First-principles data

Crystal	Space group	System	Functional	Remark	Result	experiment
orthorhombic NaRbO2	Imm2	-	MS-PBEl	-	ΔHf -0.98 eV atom⁻¹	-
cubic Mg3GaN	Pm-3m	-	OFR2	-	ΔHf -0.44 eV atom⁻¹	-
trigonal potassium hexafluorostannate(IV)	P-31m	-	DFT-PBEsol	-	ΔHf -2.74 eV atom⁻¹	-
Ruddlesden-Popper Ba2ZrO4	I4/mmm	-4.5% biaxial strain in the (001) plane	rVV10	-	strain energy per atom 59.82 meV atom⁻¹; average of the two in-plane principal stresses (tension taken as positive) -13.42 GPa	-
Mg2PN3	Cmc21	-	PET-MAD-S 1.6 (machine-learned potential)	-	isotropic average of the lattice thermal conductivity tensor at 300 K 24.55 W/(m·K); mean phonon thermal conductivity κph at 300 K, excluding phonon-isotope scattering 25.20 W/(m·K)	-
YSeF	P63/mmc	-	DFT (LDA)	-	computed Eg^dir 1.546 eV	-
tetragonal KRb3Mg4Bi4	I4mm	-	SCAN	doubtful	harmonic average of the effective mass of holes over crystal directions 0.407 m_0	-
tetragonal rutile vanadium(IV) oxide	-	-	N12	without LO-TO splitting	highest optical phonon frequency at Γ 694 cm⁻¹	VO2 (low-temperature phase, P21/c): highest zone-centre phonon 710 cm⁻¹ (infrared-active, E perpendicular to a_m, infrared spectroscopy)
monoclinic CsK2In2I5	C2/m	-	DFT-PBEsol	-	K0 14 GPa	-
trigonal BaZn2P2	P-3m1	-	rev-vdW-DF2	-	effective mass of electrons 0.13 m_0	-
HfTiRuPtSb2	Cc	+0.8% uniaxial strain along [010]	r2SCAN+rVV10	-	cell volume per atom 20.0 Å3/atom	-
monoclinic Ba4Au2AsP	P2/m	-	r2SCAN+D3(BJ)-ATM	-	cell volume per atom 36.7 Å3/atom	-